Computed values

We ran r²SCAN on Ti₄GeSe₈ (R-3m) (remark: metallic, and in good metals electrons carry most of the heat) and found that its bulk modulus divided by modulus of rigidity is 1.30, its longitudinal sound velocity vL is 4.12 km s⁻¹, its transverse elastic wave velocity vt is 2.54 km s⁻¹, its vm is 2.80 km s⁻¹, its T_Debye is 294 K and its minimal lattice thermal conductivity (k_min) is 0.64 W/m-K.
When Ta₅B₆ (Cmmm) is calculated with r²SCAN (remark: metallic, and in good metals electrons carry most of the heat), the bulk modulus divided by modulus of rigidity is 1.34, the longitudinal sound velocity vL is 6.66 km s⁻¹, the transverse elastic wave velocity vt is 4.07 km s⁻¹, the vm is 4.50 km s⁻¹, the T_Debye is 609 K and the minimal lattice thermal conductivity (k_min) is 1.7 W/m-K.
When ZnC (P-3m1) is calculated with r2SCAN+rVV10 (remark: metallic, and in good metals electrons carry most of the heat), the bulk modulus divided by modulus of rigidity is 1.55, the longitudinal sound velocity vL is 5.75 km s⁻¹, the transverse elastic wave velocity vt is 3.38 km s⁻¹, the vm is 3.75 km s⁻¹, the T_Debye is 478 K and the minimal lattice thermal conductivity (k_min) is 1.3 W/m-K.
We ran r²SCAN on B2 PrZn (remark: metallic, and in good metals electrons carry most of the heat) and found that its bulk modulus divided by modulus of rigidity is 1.89, its longitudinal sound velocity vL is 3.71 km s⁻¹, its transverse elastic wave velocity vt is 2.07 km s⁻¹, its vm is 2.30 km s⁻¹, its T_Debye is 233 K and its minimal lattice thermal conductivity (k_min) is 0.51 W/m-K.
When CaLaPt₄Sn₂ (P-6m2) is calculated with r²SCAN (remark: metallic, and in good metals electrons carry most of the heat), the bulk modulus divided by modulus of rigidity is 2.49, the longitudinal sound velocity vL is 3.54 km s⁻¹, the transverse elastic wave velocity vt is 1.81 km s⁻¹, the vm is 2.03 km s⁻¹, the T_Debye is 218 K and the minimal lattice thermal conductivity (k_min) is 0.52 W/m-K.
When Ba₂Sr₂Ca₃ (R-3m) is calculated with r²SCAN (remark: metallic, and in good metals electrons carry most of the heat), the bulk modulus divided by modulus of rigidity is 1.81, the longitudinal sound velocity vL is 2.86 km s⁻¹, the transverse elastic wave velocity vt is 1.61 km s⁻¹, the vm is 1.80 km s⁻¹, the T_Debye is 143 K and the minimal lattice thermal conductivity (k_min) is 0.24 W/m-K.
We ran r²SCAN on La₄Ge₂As (I-42d) (remark: metallic, and in good metals electrons carry most of the heat) and found that its bulk modulus divided by modulus of rigidity is 1.95, its longitudinal sound velocity vL is 3.86 km s⁻¹, its transverse elastic wave velocity vt is 2.13 km s⁻¹, its vm is 2.37 km s⁻¹, its T_Debye is 230 K and its minimal lattice thermal conductivity (k_min) is 0.48 W/m-K.
We ran r2SCAN+rVV10 on GdPdBi (F-43m) and found that its bulk modulus divided by modulus of rigidity is 2.10, its longitudinal sound velocity vL is 3.72 km s⁻¹, its transverse elastic wave velocity vt is 2.01 km s⁻¹, its vm is 2.24 km s⁻¹, its T_Debye is 228 K and its minimal lattice thermal conductivity (k_min) is 0.50 W/m-K.
We ran r²SCAN on NbP₂ (C2/m) (remark: metallic, and in good metals electrons carry most of the heat) and found that its bulk modulus divided by modulus of rigidity is 1.44, its longitudinal sound velocity vL is 7.61 km s⁻¹, its transverse elastic wave velocity vt is 4.57 km s⁻¹, its vm is 5.05 km s⁻¹, its T_Debye is 596 K and its minimal lattice thermal conductivity (k_min) is 1.5 W/m-K.
We ran r²SCAN on LiMg₂Ga (Fm-3m) (remark: metallic, and in good metals electrons carry most of the heat) and found that its bulk modulus divided by modulus of rigidity is 1.48, its longitudinal sound velocity vL is 5.47 km s⁻¹, its transverse elastic wave velocity vt is 3.26 km s⁻¹, its vm is 3.61 km s⁻¹, its T_Debye is 409 K and its minimal lattice thermal conductivity (k_min) is 0.97 W/m-K.
We ran r²SCAN on CaBiO(PO4) (P-1) and found that its bulk modulus divided by modulus of rigidity is 1.89, its longitudinal sound velocity vL is 4.22 km s⁻¹, its transverse elastic wave velocity vt is 2.35 km s⁻¹, its vm is 2.62 km s⁻¹, its T_Debye is 324 K and its minimal lattice thermal conductivity (k_min) is 0.86 W/m-K.
When Ti₁₀C₉ (C2/c) is calculated with r²SCAN (remark: metallic, and in good metals electrons carry most of the heat), the bulk modulus divided by modulus of rigidity is 1.28, the longitudinal sound velocity vL is 9.99 km s⁻¹, the transverse elastic wave velocity vt is 6.18 km s⁻¹, the vm is 6.81 km s⁻¹, the T_Debye is 920 K and the minimal lattice thermal conductivity (k_min) is 2.6 W/m-K.
When In2Ta3S6 (R32) is calculated with r²SCAN (remark: metallic, and in good metals electrons carry most of the heat), the bulk modulus divided by modulus of rigidity is 1.26, the longitudinal sound velocity vL is 3.25 km s⁻¹, the transverse elastic wave velocity vt is 2.02 km s⁻¹, the vm is 2.23 km s⁻¹, the T_Debye is 235 K and the minimal lattice thermal conductivity (k_min) is 0.51 W/m-K.
When CrRuAs (Pnma) is calculated with r²SCAN, the bulk modulus divided by modulus of rigidity is 1.88, the longitudinal sound velocity vL is 5.65 km s⁻¹, the transverse elastic wave velocity vt is 3.15 km s⁻¹, the vm is 3.51 km s⁻¹, the T_Debye is 425 K and the minimal lattice thermal conductivity (k_min) is 1.1 W/m-K.
When Nb₆InSb (Pm-3) is calculated with r²SCAN (remark: metallic, and in good metals electrons carry most of the heat), the bulk modulus divided by modulus of rigidity is 3.65, the longitudinal sound velocity vL is 5.10 km s⁻¹, the transverse elastic wave velocity vt is 2.29 km s⁻¹, the vm is 2.58 km s⁻¹, the T_Debye is 290 K and the minimal lattice thermal conductivity (k_min) is 0.77 W/m-K.
When TiZn₁₂ (I4/mmm) is calculated with r²SCAN (remark: metallic, and in good metals electrons carry most of the heat), the bulk modulus divided by modulus of rigidity is 1.74, the longitudinal sound velocity vL is 4.92 km s⁻¹, the transverse elastic wave velocity vt is 2.80 km s⁻¹, the vm is 3.12 km s⁻¹, the T_Debye is 382 K and the minimal lattice thermal conductivity (k_min) is 0.99 W/m-K.